{"formula": "Al3Sc", "sg": "Pm-3m, no. 221", "case": "argon-on-scandium substitution", "xc": "r²SCAN", "remark": "not checked against measurements", "relative formation energy of Ar (most stable site = 0) under extreme Al-rich conditions, at which a native defect forms at no energy cost [eV]": 0.00, "relative formation energy of Ar (most stable site = 0) under extreme Sc-rich conditions, at which a native defect forms at no energy cost [eV]": 1.58, "ΔE_f relative to the most stable Ar site (midpoint chemical potentials) [eV]": 0.00}
{"formula": "CoSi", "sg": "P213, no. 198", "case": "argon-on-silicon substitution", "xc": "GGA-PBEsol", "remark": "not checked against measurements; it's magnetic in only some functionals", "relative formation energy of Ar (most stable site = 0) under extreme Co-rich conditions, at which a native defect forms at no energy cost [eV]": 0.00, "relative formation energy of Ar (most stable site = 0) under extreme Si-rich conditions, at which a native defect forms at no energy cost [eV]": 0.77, "ΔE_f relative to the most stable Ar site (midpoint chemical potentials) [eV]": 0.00}
{"formula": "NiAl", "sg": "Pm-3m, no. 221", "case": "argon-on-aluminum substitution", "xc": "GGA-PBEsol", "remark": "not checked against measurements", "relative formation energy of Ar (most stable site = 0) under extreme Ni-rich conditions, at which a native defect forms at no energy cost [eV]": 0.00, "relative formation energy of Ar (most stable site = 0) under extreme Al-rich conditions, at which a native defect forms at no energy cost [eV]": 0.94, "ΔE_f relative to the most stable Ar site (midpoint chemical potentials) [eV]": 0.00}
{"formula": "MoSi2", "sg": "I4/mmm, no. 139", "case": "substitutional Ar (Ar_Mo) in the off-centre configuration", "xc": "r²SCAN", "remark": "not checked against measurements; may not be converged with the cell's size", "relative formation energy of Ar (most stable site = 0) under extreme Mo-rich conditions, at which a native defect forms at no energy cost [eV]": 6.55, "relative formation energy of Ar (most stable site = 0) under extreme Si-rich conditions, at which a native defect forms at no energy cost [eV]": 0.00, "ΔE_f relative to the most stable Ar site (midpoint chemical potentials) [eV]": 2.12}
{"formula": "CuAl2", "sg": "I4/mcm", "case": "Ar on Al's site", "xc": "RPBE", "remark": "not checked against measurements", "relative formation energy of Ar (most stable site = 0) under extreme Cu-rich conditions, at which a native defect forms at no energy cost [eV]": 0.00, "relative formation energy of Ar (most stable site = 0) under extreme Al-rich conditions, at which a native defect forms at no energy cost [eV]": 0.00, "ΔE_f relative to the most stable Ar site (midpoint chemical potentials) [eV]": 0.00}
{"formula": "CoSi2", "sg": "Fm-3m, no. 225", "case": "argon-on-silicon substitution", "xc": "RPBE", "remark": "not checked against measurements", "relative formation energy of Ar (most stable site = 0) under extreme Co-rich conditions, at which a native defect forms at no energy cost [eV]": 0.00, "relative formation energy of Ar (most stable site = 0) under extreme Si-rich conditions, at which a native defect forms at no energy cost [eV]": 1.34, "ΔE_f relative to the most stable Ar site (midpoint chemical potentials) [eV]": 0.66}